Crystal, Case, Functional, Remark, "Zn 2p3/2 BE (vs. E_vac of the adsorbate-free surface, one-point calibration to experiment) [eV]"
"InGaZnO₄ (amorphous, 6.9 surface OH per nm²)", "surface Zn atom (bonded to 3 O, and to O of the adsorbate; 3.4 Å below the adsorbate-free surface's top heavy atom) beside the adsorbed product of the step O-Zr(NEtMe)3* + H2O → O-Zr(NEtMe)2(OH)* + HNEtMe (earlier: Zr(NEtMe)4 binds at O-H and loses NEtMe as HNEtMe), coverage 0.86 per nm²", PBEsol ΔSCF on r2SCAN+rVV10 geometries, "its lab check passed, but had no case like this; one small patch, and a learned potential made the glass; the surface is metastable, as it has a lower form; its calibration, in a metal, may not carry over; the product may have lower forms", 1025.77